(Ca, Si)-codoped w-GaN with Ca on 4.17% and Si on 4.17% of cation sites, relaxed lattice parameters and positions (zero stress), one Ga44Ca2Si2N48 SQS, no configurational averaging | DFT-LDA (remark: not checked against measurements) | static dielectric constant perpendicular to c at fixed strain 9.90 | static dielectric tensor component ε_33 at fixed strain 10.88
wurtzite Al0.75Sc0.25N with 2.08% Y on the cation sublattice, relaxed lattice parameters and positions (zero stress), one Al35Sc12YN48 SQS, no configurational averaging | DFT-LDA | static dielectric constant perpendicular to c at fixed strain 9.58 | static dielectric tensor component ε_33 at fixed strain 12.82
wurtzite AlN with 33.3% Lu on the cation sublattice, (0001) film, -3% biaxial strain, one Al32Lu16N48 SQS | r2SCAN meta-GGA (remark: not checked against measurements) | static dielectric constant perpendicular to c at fixed strain 9.13 | static dielectric tensor component ε_33 at fixed strain 10.83
wurtzite AlN with 45.8% Sc on the cation sublattice, relaxed lattice parameters and positions (zero stress), one Al26Sc22N48 SQS, no configurational averaging | HSE06 hybrid DFT | static dielectric constant perpendicular to c at fixed strain 9.72 | static dielectric tensor component ε_33 at fixed strain 15.19
(Ca, Hf)-codoped w-AlN with Ca on 8.33% and Hf on 8.33% of cation sites, (0001) film, +1% biaxial strain, one Al40Ca4Hf4N48 SQS | GGA-PBEsol (remark: not checked against measurements) | static dielectric constant perpendicular to c at fixed strain 9.43 | static dielectric tensor component ε_33 at fixed strain 12.12
(Li, Y)-codoped w-ZnO with Li on 4.17% and Y on 4.17% of cation sites, relaxed lattice parameters and positions (zero stress), one Zn44Li2Y2O48 SQS, no configurational averaging | DFT-LDA (remark: not checked against measurements) | static dielectric constant perpendicular to c at fixed strain 9.19 | static dielectric tensor component ε_33 at fixed strain 10.45
(Zn, Si)-codoped w-Al0.75Sc0.25N with Zn on 8.33% and Si on 8.33% of cation sites, relaxed lattice parameters and positions (zero stress), one Al28Sc12Si4Zn4N48 SQS, no configurational averaging | HSE06 hybrid DFT | static dielectric constant perpendicular to c at fixed strain 9.33 | static dielectric tensor component ε_33 at fixed strain 12.58
cation-deficient wurtzite Zn0.67Mg0.33O with 2.08% of cation sites vacant to compensate Hf on 2.08% of cation sites, relaxed lattice parameters and positions (zero stress), one Zn30Mg16HfO48 SQS, no configurational averaging | GGA-PBEsol (remark: not checked against measurements) | static dielectric constant perpendicular to c at fixed strain 8.05 | static dielectric tensor component ε_33 at fixed strain 10.44
wurtzite Al0.75Sc0.25N with 16.7% La on the cation sublattice, relaxed lattice parameters and positions (zero stress), one Al28Sc12La8N48 SQS, no configurational averaging | r²SCAN+rVV10 | static dielectric constant perpendicular to c at fixed strain 12.76 | static dielectric tensor component ε_33 at fixed strain 16.04
wurtzite GaN with B on 8.33% of the cation sites, (0001) film at -3% biaxial strain, one quasi-random Ga44B4N48 cell | GGA-PBEsol (remark: not checked against measurements) | static dielectric constant perpendicular to c at fixed strain 9.44 | static dielectric tensor component ε_33 at fixed strain 11.25
wurtzite Al0.75Sc0.25N with 25% Ga on the cation sublattice, relaxed lattice parameters and positions (zero stress), one Al24Sc12Ga12N48 SQS, no configurational averaging | r2SCAN meta-GGA | static dielectric constant perpendicular to c at fixed strain 9.55 | static dielectric tensor component ε_33 at fixed strain 12.04
wurtzite GaN with Ca on 8.33% of the cation sites and Ti on 8.33% of the cation sites, (0001) film at +2% biaxial strain, one quasi-random Ga40Ca4Ti4N48 cell | GGA-PBEsol (remark: not checked against measurements) | static dielectric constant perpendicular to c at fixed strain 12.08 | static dielectric tensor component ε_33 at fixed strain 14.30